Calculated properties

With r2SCAN, we obtain for C1 Ge1 Si2 (space group P3m1) (at 12 GPa) an electronic DOS in a window of about ±0.2 eV centered on the Fermi energy of 0.178 states/eV per atom.